Calculated properties

When Ca3Au8 (space group #229) is calculated with MACE-MPA-0 (machine-learned potential), the lowest ω_opt(Γ) (< 0 if imaginary) is -40.62 cm⁻¹.